Computed values

[WC] orthorhombic TaSbO5 (space group Pmc21) (remark: doubtful: it includes the strain energy of another functional's geometry): E_f = -2.02 eV per atom
[HSE06] Mg12RhIn3 (space group P4/mmm): E_f = -0.15 eV per atom
[r2SCAN] monoclinic RuIrCu3Al5 (space group Cm): E_f = -0.47 eV per atom
[r2SCAN] cubic SmTl3 (space group Pm-3m): E_f = -0.35 eV per atom; vs experiment: formation enthalpy -37.91 kcal/mol (AuCu3 type, 298 K, DTA)
[r²SCAN+SOC] orthorhombic TaIr (space group Pmma) (remark: doubtful: it includes the strain energy of another functional's geometry): E_f = -0.64 eV per atom
[HSE06] Ti2RuAu (space group P4/mmm) (remark: doubtful: it includes the strain energy of another functional's geometry): E_f = -0.58 eV per atom
[HSE06] rhombohedral Hf2ZnN (space group R-3m) (remark: doubtful: it includes the strain energy of another functional's geometry): E_f = -0.99 eV per atom
[HSE06] monoclinic Sn2Ge2Si9C (space group Cm): E_f = 0.20 eV per atom
[r2SCAN] tetragonal CaRhSb2 (space group P4/nmm): E_f = -0.75 eV per atom
[LDA] double perovskite Ca2ScSbO6 (remark: doubtful: it includes the strain energy of another functional's geometry): E_f = -3.08 eV per atom
[PET-OMat-S (machine-learned potential)] orthorhombic ZrNbFe2AsP (space group Pmn21): E_f = -0.78 eV per atom
[LDA] tetragonal Ag2GaAlO4 (space group I-4): E_f = -1.82 eV per atom
[HSE06] hexagonal Mg3Y3PtSi2 (space group P-62m) (remark: doubtful: it includes the strain energy of another functional's geometry): E_f = -0.88 eV per atom
[LDA] trigonal FeNiTe (space group P-3m1), free-standing 2D crystal, 1 layer: E_f = -0.05 eV per atom
[PBEsol] Ag6GeSO8 (space group I41/amd): E_f = -0.76 eV per atom
[r2SCAN] Ru3ZnSi2 (space group P4/mmm): E_f = -0.49 eV per atom
[PBEsol] rhombohedral CsKOs2F12 (space group R-3m): E_f = -2.17 eV per atom
[HSE06] orthorhombic LaPdGa2Si (space group Imm2) (remark: doubtful: it includes the strain energy of another functional's geometry): E_f = -0.85 eV per atom
[PET-OMat-S (machine-learned potential)] trigonal Hf2ZrSiC4 (space group P3m1): E_f = -0.21 eV per atom
[MACE-MPA-0 (machine-learned potential)] orthorhombic Nb10Se3O (space group Amm2) (remark: doubtful: it includes the strain energy of another functional's geometry): E_f = -0.55 eV per atom
[r²SCAN+SOC] CaSn2Te3 (space group P-3m1) (remark: doubtful: it includes the strain energy of another functional's geometry): E_f = -0.77 eV per atom
[r2SCAN] LaYO3 (space group R-3): E_f = -3.73 eV per atom
[LDA] trigonal Ru2RhCo5 (space group P3m1) (remark: doubtful: it includes the strain energy of another functional's geometry): E_f = 0.11 eV per atom
[SG4] monoclinic Au4Mg2SiGeS6Se2 (space group Cm) (remark: doubtful: it relaxed to a cell whose proportions differ from the given one's by over 8%): E_f = -0.38 eV per atom